CsCeZn₂Br₈ (#148) by r2SCAN+U → mean Bader basin volume (Cs) 42.1 Å³, mean Bader basin volume (Ce) 21.3 Å³, mean Bader basin volume (Zn) 13.9 Å³, mean Bader basin volume (Br) 40.3 Å³